Calculated properties

According to PBEsol, Al₄PAs₃ (Pmm2) (biaxially strained by +1% in the (001) plane) has an a-axis lattice constant of 4.020 Å, a unit-cell edge length b of 8.040 Å, a lattice parameter c of 5.566 Å, a mass per unit volume of 3.357 g/cm³, an average nearest-neighbor distance ⟨dNN⟩ of 2.425 Å and a minimum distance from As to its nearest neighbors of 2.458 Å.

According to r2SCAN, In3NP2 (P3m1) has an a-axis lattice constant of 3.963 Å, a lattice parameter c of 9.783 Å, a mass per unit volume of 5.246 g/cm³ and an average nearest-neighbor distance ⟨dNN⟩ of 2.362 Å.

According to PBEsol, Sn3SeTe2 (P-3m1) (at 4 GPa) has an a-axis lattice constant of 4.279 Å, a lattice parameter c of 10.38 Å, a mass per unit volume of 6.963 g/cm³, an average nearest-neighbor distance ⟨dNN⟩ of 2.994 Å, a minimum distance from Te to its nearest neighbors of 3.062 Å and a maximum first-shell Te–neighbour separation r_max of 3.066 Å.

According to r2SCAN, Si₇Ge (P4̄3m) has an a-axis lattice constant of 5.465 Å, a mass per unit volume of 2.739 g/cm³, an average nearest-neighbor distance ⟨dNN⟩ of 2.362 Å, a minimum distance from Ge to its nearest neighbors of 2.390 Å and a maximum first-shell Ge–neighbour separation r_max of 2.390 Å.

According to PBEsol, SiGeO₄ (P6₃mc) (remark: doubtful) has an a-axis lattice constant of 5.475 Å and a lattice parameter c of 8.935 Å.

At the PBEsol level, NaYGe₂O₆ (P4/mmm) (P = 4 GPa) shows an a-axis lattice constant of 3.700 Å, a lattice parameter c of 7.491 Å, a mass per unit volume of 5.720 g/cm³, an average nearest-neighbor distance ⟨dNN⟩ of 1.996 Å, a minimum distance from Na to its nearest neighbors of 2.616 Å and a maximum first-shell Na–neighbour separation r_max of 2.782 Å.

At the PBEsol level, NbSi₇C₈ (P3m1) shows an a-axis lattice constant of 3.108 Å, a lattice parameter c of 20.72 Å, a mass per unit volume of 3.696 g/cm³ and an average nearest-neighbor distance ⟨dNN⟩ of 1.904 Å.

According to PBEsol, La₃Sc₂N₅ (C2/m) (biaxially strained by +1% in the (001) plane) has an a-axis lattice constant of 11.90 Å, a unit-cell edge length b of 3.502 Å, a lattice parameter c of 8.571 Å, a mass per unit volume of 6.179 g/cm³, an average nearest-neighbor distance ⟨dNN⟩ of 2.338 Å and a minimum distance from Sc to its nearest neighbors of 2.191 Å.